- C$_{18}$H$_{8}$S$_{6}$ (space group P2$_{1}$/c, #14): r2SCAN+rVV10 energy spacing of the two uppermost valence bands 0.00 eV